DFT results

DFT (r2SCAN) gives a Mn-for-Co substitution (site 2 of 2) in Fe3Co4 intermetallic [R-3m] (1 in 16) a DOS within ~0.4 eV of EF of 0.480 states/eV per atom, a near-EF spin polarization of -47.15 %, a net spin magnetization integrated over the cell of 65.5 μ_B and a maximum spin magnetic moment on a single atom of 3.288 μ_B.
DFT (LDA) gives an Ir-for-Si substitution in AlB2-type yttrium disilicide (6.25% Ir) a DOS within ~0.4 eV of EF of 0.404 states/eV per atom.
AM05 gives a neutral C vacancy (next to 3 Mo and 3 Ta) in Ta3MoC2 [P3m1] (24-atom cell) a DOS within ~0.4 eV of EF of 0.515 states/eV per atom.
DFT (r2SCAN) gives a Sn-for-Al substitution in Ca2Ni3AlSi4 (calcium nickel aluminum silicide) [P-4m2] (1 in 4) a DOS within ~0.4 eV of EF of 0.378 states/eV per atom.
DFT (r2SCAN) gives BaAg2Ga3 intermetallic [P6/mmm] a DOS within ~0.4 eV of EF of 0.364 states/eV per atom, a G_Hill of 30.80 GPa, a Young's modulus (Voigt–Reuss–Hill average) of 79.29 GPa, an elastic constant C11 of 91.89 GPa, an elastic constant C12 of 44.27 GPa and an elastic constant C13 of 41.31 GPa.
hybrid DFT (HSE06) gives a neutral P-on-Sn antisite in Ba4SnP (barium tin phosphide) [P4/mmm] (24-atom cell) a DOS within ~0.4 eV of EF of 0.466 states/eV per atom.
rVV10 predicts that La substituting for Ta in 2H-TaSe2 [P63/mmc] (1 in 8) (remark: doubtful: the cells may differ in a second way, such as a distortion that only some of them made, so their differences needn't come from the stated change) has a DOS within ~0.4 eV of EF of 0.577 states/eV per atom.
DFT (r2SCAN) predicts that NiAgCuAl4 intermetallic [Pm] has a DOS within ~0.4 eV of EF of 0.331 states/eV per atom.
vdW-DF-cx predicts that Lu2Sc4Zn5Si (lutetium scandium zinc silicide) [C2/m] has a DOS within ~0.4 eV of EF of 0.717 states/eV per atom.
MGGAC predicts that ZrVNi4Ga2 [P4/mmm] has a DOS within ~0.4 eV of EF of 0.684 states/eV per atom.
AM05 predicts that Hf3Ta4C7 (hafnium tantalum carbide) [C2/m] has a DOS within ~0.4 eV of EF of 0.242 states/eV per atom.
v2-sregTM gives a neutral vacant Zn site in CuZn2Al intermetallic [I4/mmm] (36-atom cell) a DOS within ~0.4 eV of EF of 0.340 states/eV per atom.
rev-vdW-DF2 predicts that Hf2ZrSnSe7S [Cm] has a DOS within ~0.4 eV of EF of 0.222 states/eV per atom and an enthalpy of mixing ΔH_mix from the C2/m end members Hf2ZrSnSe8 and Hf2ZrSnS8 of -3.480 meV/atom.
GAM predicts that SrAg6Sn2 intermetallic [P4/mmm] has a DOS within ~0.4 eV of EF of 0.330 states/eV per atom.
r²SCAN+D3(BJ)+SOC predicts that a Pd-for-Rh substitution (site 3 of 3) in WMo4Rh5 intermetallic [P4/mmm] (5% Pd) has a DOS within ~0.4 eV of EF of 0.606 states/eV per atom.
DFT (r2SCAN) predicts that a neutral Mo-on-Pt antisite in MoCr4Pt intermetallic [F-43m] (24-atom cell) has a DOS within ~0.4 eV of EF of 0.950 states/eV per atom.